First-principles data

vdW-DF-cx predicts that a (0001)-oriented Au3La surface (space group No. 194) (7.1 Å film) has a work function of 3.5 eV. PBE predicts that a (010) slab of AlAsBa2 (about 8 Å thick (on the ordered crystal's own axes), with Ga for the outermost Al) has a work function of 2.9 eV.